First-principles data

Crystal & Space group & Theory & ΔE_f [eV/atom] \\
\hline
CoNiSi4 & R-3m & r2SCAN & -0.4 \\